{"compound": "barium-I", "system": "(110) surface", "method": "r2SCAN", "remark": "on (110)", "barrier to splitting gaseous NH3 in r2SCAN [eV]": 0.38, "barrier to splitting adsorbed NH3 in r2SCAN [eV]": 0.90, "transition-state energy for splitting NH3 in r2SCAN [eV]": 0.375, "energy of NH3's fragments side by side in r2SCAN [eV]": -1.89}